Calculated properties

reaction Mo(Cp)* + O* → Mo* + cyclo[CH(O)CHCHCHCH]* on Mo(321) by r2SCAN+rVV10//rev-vdW-DF2 (remark: this method puts whole depositions too far uphill) → reaction energy for separately adsorbed reactants and products 1.86 eV
Cu(100) with 3.9 F/nm² on the terrace, etch step *CuF + *F → CuF2(g) (the Cu is an adatom, and takes F from the terrace), 1.01 nm^2 surface supercell by rev-vdW-DF2//r2SCAN+rVV10 (remark: not checked against measurements; the open-shell product is less sure) → energy of reaction with the products at infinite separation 2.73 eV, reaction energy of the product desorption step 2.98 eV
cyclo[C(C(C)(CH3))CCC(CH)CHCH]* + O* → cyclo[C(C(C)(CH3))CCC(C)CHCH]* + OH* on Ru(0001) by optB88-vdW//rev-vdW-DF2 (remark: not checked against measurements) → reaction energy for separately adsorbed reactants and products 0.69 eV
the reaction NH* + O* → OH* + N* on Si-terminated CoSi2(111) precovered with 5.4 SiCl per nm², 1.12 nm² cell by r2SCAN+rVV10//rev-vdW-DF2 (remark: not checked against measurements; the products may have a lower form, or attract) → reaction energy for separately adsorbed reactants and products 0.81 eV
the reaction CH3N(CH)CH2CN(CH2)CH3* → CH3N(CH)CH2CN(CH)CH3* + H* on Co(0001) by rev-vdW-DF2 (remark: not checked against measurements) → reaction energy for separately adsorbed reactants and products -0.18 eV
dissociation of adsorbed CH3CH2CH into CH3CH2C* and H* on Si-terminated NiSi2(111) by rev-vdW-DF2 (remark: not checked against measurements) → reaction energy for separately adsorbed reactants and products 0.56 eV
the reaction Ti(CH3)2Cp2* → Ti(CH2)(CH3)Cp2* + H* on Si-terminated TiSi(210) (axes b < c < a) by RPBE//rev-vdW-DF2 (remark: this method puts whole depositions too far uphill) → reaction energy for separately adsorbed reactants and products 0.33 eV
methylated a-SiO2 (SiOCH model) with 2.8 Si-CH3 and 1.4 OH per nm², reaction O-H* + SiH2I2 → O-SiH2I* + HI, simulation cell cross-section 1.45 nm² by r2SCAN+rVV10 (remark: not checked against measurements; one patch of a glass that a learned potential made; the slab may have a lower form) → ΔE_r for forming the adsorbed products from the non-interacting reactants -0.70 eV, ΔE, separated reactants → separated products -0.52 eV, byproduct desorption energy, E_des 0.19 eV
Si(100)-(2×1):H with one H per dimer atom, reaction Si-H* + TiBr4 → Si-TiBr3* + HBr, simulation cell cross-section 1.18 nm² by rev-vdW-DF2//r2SCAN+rVV10 (remark: not checked against measurements) → ΔE_r for forming the adsorbed products from the non-interacting reactants 0.90 eV, ΔE, separated reactants → separated products 1.09 eV, byproduct desorption energy, E_des 0.20 eV
a-Si3N4 with 4.3 NH2/nm² and 4.3 NH/nm², reaction [C6H4S]H* + RuO4 → [C6H4S]ORuO2(OH)* at a full inhibitor layer of benzenethiol (bound by PhSH + NH2* → C6H5S* + NH3; 3.4 per nm²), less one molecule per cell,, simulation cell cross-section 1.16 nm² by r2SCAN+rVV10 (remark: not checked against measurements; its edge-sharing tetrahedra may be unusually reactive; one patch of a glass that a learned potential made; the slab has a lower form) → ΔE_r for forming the adsorbed products from the non-interacting reactants -1.56 eV
CH2C* + O* -> CHC* + OH* on Rh (211) by RPBE//rev-vdW-DF2 (remark: not checked against measurements) → reaction energy for separately adsorbed reactants and products -0.59 eV
the reaction SiH2I2* → SiHI2* + H* on Si-terminated hexagonal MoSi2(10-11) by rev-vdW-DF2 (remark: not checked against measurements; the surface itself rearranges; an adsorbate has partly split) → reaction energy for separately adsorbed reactants and products -1.22 eV